compound  symmetry  theory  remark  energy relative to the composition-weighted average of CdZn2SSe2 and CdMg2SSe2 in their Imm2 forms [meV atom⁻¹]
CdMgZnSSe2  Cc  PBEsol+U  doubtful: it includes the strain energy of another functional's geometry  4.305